{"formula": "HfB2", "sg": "P6/mmm", "case": "Ir migration by the interstitial mechanism", "xc": "RPBE on r2SCAN geometries", "remark": "not checked against measurements; may not be converged with the cell's size", "solution energy at the highest saddle point, relative to bulk Ir [eV]": 12.20}
{"formula": "hexagonal ZrB2", "sg": "P6/mmm", "case": "diffusion of interstitial Pd", "xc": "DFT (r2SCAN)", "remark": "not checked against measurements; may not be converged with the cell's size", "solution energy at the highest saddle point, relative to bulk Pd [eV]": 10.91}
{"formula": "Nb", "sg": "Im-3m", "case": "Be migration by the interstitial mechanism", "xc": "PBEsol on r2SCAN geometries", "remark": "not checked against measurements", "solution energy at the highest saddle point, relative to bulk Be [eV]": 2.50}